DFT results

| Formula | Symmetry | Case | Functional | Remark | Result |
|---|---|---|---|---|---|
| Ag3PY | P4mm | - | mBEEF | - | density of electronic states g(E) within roughly 0.2 eV on either side of the Fermi level 0.335 states/eV per atom |
| Ag4CuIr | I422 | - | LDA | - | density of electronic states g(E) within roughly 0.2 eV on either side of the Fermi level 0.489 states/eV per atom |
| CrGa2S4 | P-3m1 | - | rVV10 | - | density of electronic states g(E) within roughly 0.2 eV on either side of the Fermi level 0.572 states/eV per atom; spin polarisation in the vicinity of the Fermi level 48.99 %; maximum spin magnetic moment on a single atom 3.128 μ_B |
| CdY2Ag | P4/mmm | - | PBEsol | - | density of electronic states g(E) within roughly 0.2 eV on either side of the Fermi level 1.011 states/eV per atom; ⟨vF⟩ 2.758 10⁵ m/s |
| Al3Ni | Pmmm | - | HISS | - | density of electronic states g(E) within roughly 0.2 eV on either side of the Fermi level 0.317 states/eV per atom |
| NiCu | Pm-3m | - | GW (G0W0@PBEsol) | - | density of electronic states g(E) within roughly 0.2 eV on either side of the Fermi level 1.698 states/eV per atom; spin polarisation in the vicinity of the Fermi level -53.11 % |
| CNb2Se2 | R-3m | - | LDA | - | density of electronic states g(E) within roughly 0.2 eV on either side of the Fermi level 0.227 states/eV per atom |
| AsAuSr | P-6m2 | constrained to the SrAuP lattice | vdW-DF-cx | - | density of electronic states g(E) within roughly 0.2 eV on either side of the Fermi level 0.232 states/eV per atom |
| Ti2Ge | I4/mcm | - | rVV10 | - | density of electronic states g(E) within roughly 0.2 eV on either side of the Fermi level 0.529 states/eV per atom |
| rock-salt GeC | Fm-3m | - | GFN1-xTB (tight binding) | - | density of electronic states g(E) within roughly 0.2 eV on either side of the Fermi level 0.478 states/eV per atom; ⟨vF⟩ 5.484 10⁵ m/s; E − E(R3m) 961.5 meV/atom |
| In3Zr | I4/mmm | biaxially strained by +2.4% in the (001) plane, cell otherwise fixed | r2SCAN | - | density of electronic states g(E) within roughly 0.2 eV on either side of the Fermi level 0.379 states/eV per atom; ⟨vF⟩ 6.221 10⁵ m/s; elastic strain energy 16.68 meV/atom; average in-plane stress (σxx + σyy)/2 (tensile > 0) 4.583 GPa |
| MoNbNi | Ima2 | - | LDA | - | density of electronic states g(E) within roughly 0.2 eV on either side of the Fermi level 0.986 states/eV per atom |
| LaO4Sr | Cm | (100) biaxial strain, ε = +1.5% | WC | doubtful: the average over energy may be far from the value at the Fermi level itself, and can even change the other way | density of electronic states g(E) within roughly 0.2 eV on either side of the Fermi level 1.120 states/eV per atom |
| CuMgPtSb | F-43m | - | N12-SX | - | density of electronic states g(E) within roughly 0.2 eV on either side of the Fermi level 0.152 states/eV per atom; ⟨vF⟩ 8.319 10⁵ m/s |
| C3MoNbW | Cm | - | PBEsol | - | density of electronic states g(E) within roughly 0.2 eV on either side of the Fermi level 0.479 states/eV per atom; G_Hill 208.2 GPa; Young's modulus (Voigt–Reuss–Hill average) 521.4 GPa; polarization-averaged intraband plasma energy 4.258 eV; ⟨ρλ⟩ (orientational average) 11.57 10⁻¹⁶ Ω m²; Poisson's ratio νH in the Hill approximation 0.252 |
| Al2Cu4Y | I4/mmm | - | WC | - | density of electronic states g(E) within roughly 0.2 eV on either side of the Fermi level 0.382 states/eV per atom |